First-principles data

Q: What does HSE06 give for the complex formed by zinc substituting for gallium and manganese substituting for gallium in GaN (charge +1, spin 1, about Cs symmetry, nucleus: Ga with 4 N at 1.93 to 2.03 Å, 3.2 Å from the atom with the most spin) (remark: the isotropic part lacks core polarization)?
A: The principal ⁶⁹Ga hyperfine value (smallest in size) is 22.4 MHz, the principal ⁶⁹Ga hyperfine value (middle in size) is 22.5 MHz and the principal ⁶⁹Ga hyperfine value (largest in size) is 27.1 MHz.